tantalum mononitride [Fm3̄m, No. 225]
functional: r2SCAN meta-GGA
remark: not checked against measurements
bulk ballistic G/A along [011] (T = 300 K): 1.65 ×10¹⁵ S/m²

diplatinum silicide [I4/mmm, No. 139]
functional: RPBE on rescaled r2SCAN geometries
remark: not checked against measurements
bulk ballistic G/A along [11̄0] (T = 300 K): 0.533 ×10¹⁵ S/m²